| formula | space group | method | result |
|---|---|---|---|
| BaBiO(AsO₄) | P-1, triclinic | r2SCAN shifted to the HSE06 gap + SOC | refractive index n (λ → ∞) 1.91; high-frequency dielectric constant 3.65; n(589 nm) 1.96; long-wavelength birefringence 0.067; birefringence Δn at 589 nm 0.080; Abbe value 27 |
| TlCdMnCl5 | C2/c | r2SCAN+U+rVV10 shifted to the HSE06 gap | refractive index n (λ → ∞) 1.85; high-frequency dielectric constant 3.41; n(589 nm) 1.89; long-wavelength birefringence 0.027; birefringence Δn at 589 nm 0.029; Abbe value 30 |
| MgCo₄O₈ | R3m, rhombohedral | r2SCAN+U shifted to the HSE06 gap | refractive index n (λ → ∞) 2.72; high-frequency dielectric constant 7.40; n(589 nm) 3.47; long-wavelength birefringence 0.318; birefringence Δn at 589 nm 0.735; photon energy at which the direct absorption coefficient reaches 1 μm⁻¹ 2.15 eV |
| TlAgFe₂Br₈ | C2/m, monoclinic | r2SCAN+U+rVV10 shifted to the HSE06 gap | refractive index n (λ → ∞) 2.07; high-frequency dielectric constant 4.29; n(589 nm) 2.33; long-wavelength birefringence 0.027; birefringence Δn at 589 nm 0.088; photon energy at which the direct absorption coefficient reaches 1 μm⁻¹ 2.35 eV |
| BiAsSe₃ | P2₁/m, monoclinic | r2SCAN+rVV10 shifted to the HSE06 gap | refractive index n (λ → ∞) 3.75; high-frequency dielectric constant 14.0; n(589 nm) 4.41; long-wavelength birefringence 0.914; birefringence Δn at 589 nm 1.152; photon energy at which the direct absorption coefficient reaches 1 μm⁻¹ 1.20 eV |
| Co(C₂H₈N₂)(C₂O₄) | P-1, triclinic | r2SCAN+rVV10 shifted to the HSE06 gap | refractive index n (λ → ∞) 1.64; high-frequency dielectric constant 2.70; n(589 nm) 1.67; long-wavelength birefringence 0.221; birefringence Δn at 589 nm 0.243; Abbe value 41 |
| Cs5BiO4F2 | Amm2 | r2SCAN+rVV10 shifted to the HSE06 gap | refractive index n (λ → ∞) 1.70; high-frequency dielectric constant 2.88; n(589 nm) 1.74; long-wavelength birefringence 0.007; birefringence Δn at 589 nm 0.009; Abbe value 23 |
| FrRb2I3 | P-3m1 | r2SCAN shifted to the HSE06 gap + SOC | refractive index n (λ → ∞) 1.71; high-frequency dielectric constant 2.93; n(589 nm) 1.75; long-wavelength birefringence 0.004; birefringence Δn at 589 nm 0.005; Abbe value 26 |
| zircon-type ErVO₄ | - | r2SCAN shifted to the HSE06 gap | refractive index n (λ → ∞) 2.04; high-frequency dielectric constant 4.16; n(589 nm) 2.09; long-wavelength birefringence 0.171; birefringence Δn at 589 nm 0.186; Abbe value 28 |
| Mg₂ZnO₃ | Cc, monoclinic | r2SCAN shifted to the HSE06 gap | refractive index n (λ → ∞) 1.73; high-frequency dielectric constant 2.99; n(589 nm) 1.76; long-wavelength birefringence 0.002; birefringence Δn at 589 nm 0.003; Abbe value 33 |
| AsS5F | P1 | r2SCAN+rVV10 shifted to the HSE06 gap | refractive index n (λ → ∞) 2.35; high-frequency dielectric constant 5.51; n(589 nm) 2.54; long-wavelength birefringence 0.391; birefringence Δn at 589 nm 0.488; photon energy at which the direct absorption coefficient reaches 1 μm⁻¹ 2.50 eV |
| CsV(PO4)2 | C2/m | r2SCAN shifted to the HSE06 gap | refractive index n (λ → ∞) 2.04; high-frequency dielectric constant 4.17; n(589 nm) 2.32; long-wavelength birefringence 0.122; birefringence Δn at 589 nm 0.178; photon energy at which the direct absorption coefficient reaches 1 μm⁻¹ 2.52 eV |
| AgPb₄O₄Cl | P4/n, tetragonal | r2SCAN+rVV10 shifted to the HSE06 gap | refractive index n (λ → ∞) 2.30; high-frequency dielectric constant 5.28; n(589 nm) 2.43; long-wavelength birefringence 0.029; birefringence Δn at 589 nm 0.032; Abbe value 13 |
| KNaSb₂O₄ | C2, monoclinic | r2SCAN shifted to the HSE06 gap | refractive index n (λ → ∞) 1.91; high-frequency dielectric constant 3.66; n(589 nm) 1.98; long-wavelength birefringence 0.154; birefringence Δn at 589 nm 0.171; Abbe value 17 |
| PtN2 | Pa-3 | r2SCAN shifted to the HSE06 gap | refractive index n (λ → ∞) 3.87; high-frequency dielectric constant 15.0; n(589 nm) 4.52; photon energy at which the direct absorption coefficient reaches 1 μm⁻¹ 2.73 eV; calculated excess of the optical onset over the energy gap 0.28 eV; photon energy at which the direct absorption coefficient reaches 10 μm⁻¹ 2.73 eV |
| Tl₂PtF₅ | Immm, orthorhombic | r2SCAN shifted to the HSE06 gap | refractive index n (λ → ∞) 2.17; high-frequency dielectric constant 4.71; n(589 nm) 2.67; long-wavelength birefringence 0.920; birefringence Δn at 589 nm 1.960; photon energy at which the direct absorption coefficient reaches 1 μm⁻¹ 2.59 eV |
| C₁₆H₁₈ClNO | P-1, triclinic | r2SCAN+rVV10 shifted to the HSE06 gap | refractive index n (λ → ∞) 1.76; high-frequency dielectric constant 3.09; n(589 nm) 1.80; long-wavelength birefringence 0.271; birefringence Δn at 589 nm 0.320; Abbe value 23 |
| Y₂O₂(SO₄) | I-42m, tetragonal | r2SCAN shifted to the HSE06 gap | refractive index n (λ → ∞) 1.79; high-frequency dielectric constant 3.21; n(589 nm) 1.81; long-wavelength birefringence 0.047; birefringence Δn at 589 nm 0.050; Abbe value 59 |
| AlH₄ | P-31m, trigonal | r2SCAN+rVV10 shifted to the HSE06 gap | refractive index n (λ → ∞) 1.61; high-frequency dielectric constant 2.59; n(589 nm) 1.64; long-wavelength birefringence 0.127; birefringence Δn at 589 nm 0.144; Abbe value 29 |
| YIn2GaBr6 | R3 | r2SCAN+rVV10 shifted to the HSE06 gap | refractive index n (λ → ∞) 2.11; high-frequency dielectric constant 4.47; n(589 nm) 2.22; long-wavelength birefringence 0.069; birefringence Δn at 589 nm 0.081; Abbe value 14 |
| KCeCr₂O₈ | P-3m1, trigonal | r2SCAN+U shifted to the HSE06 gap | refractive index n (λ → ∞) 1.86; high-frequency dielectric constant 3.46; n(589 nm) 1.93; long-wavelength birefringence 0.045; birefringence Δn at 589 nm 0.080; photon energy at which the direct absorption coefficient reaches 1 μm⁻¹ 2.02 eV |
| Ba₃FeUSe₆ | R-3c, rhombohedral | r2SCAN+rVV10 shifted to the HSE06 gap | refractive index n (λ → ∞) 2.52; high-frequency dielectric constant 6.33; n(589 nm) 2.99; long-wavelength birefringence 0.258; birefringence Δn at 589 nm 1.063; photon energy at which the direct absorption coefficient reaches 1 μm⁻¹ 1.92 eV |
| Mo₂O₂(PO₄)(P₂O₇) | P2₁/c, monoclinic | r2SCAN+U shifted to the HSE06 gap | refractive index n (λ → ∞) 1.85; high-frequency dielectric constant 3.41; n(589 nm) 2.00; long-wavelength birefringence 0.084; birefringence Δn at 589 nm 0.124; photon energy at which the direct absorption coefficient reaches 1 μm⁻¹ 1.07 eV |
| GdNbO₄ | P2/c, monoclinic | r2SCAN shifted to the HSE06 gap | refractive index n (λ → ∞) 2.13; high-frequency dielectric constant 4.52; n(589 nm) 2.17; long-wavelength birefringence 0.129; birefringence Δn at 589 nm 0.141; Abbe value 36 |